[vdW-DF3-opt2] TaSe2 (P-6m2): heat of formation = -0.82 eV atom⁻¹
[r2SCAN+U] MnCrF5 (C2/c): heat of formation = -2.99 eV atom⁻¹